Crystal	System	Functional	Remark	Result
t-phase (P42/nmc) Hf0.5Zr0.5O2 with La and Gd dopants on 3.12% and 3.12% of the cation sites and compensating vacancies on 1.56% of the O sublattice	zero stress, one Hf15Zr15LaGdO63 special quasirandom structure (SQS)	r2SCAN+rVV10	this method missed its lab check; the tetragonal cell is distorted, and is tetragonal only on average	energy relative to the polar orthorhombic Pca2_1 phase 19.5 meV per formula unit
hydroxylated h-La2O3(0001) (10.0 OH nm⁻²)	band of the O-H stretch of weakly hydrogen-bonded OH bonded to Hf and two La (one mode per cell) at the reacting site before the step O-H* + O-HfCl3* → (O)2HfCl2* + HCl (earlier: HfCl4 binds at O-H and loses Cl as HCl), supercell cross-section 1.2 nm²	r2SCAN+rVV10	such values missed their lab check in r2SCAN+rVV10; one of several forms of this termination; rough for a hydrogen-bonded group	anharmonic frequency (Morse estimate) 3507 cm^-1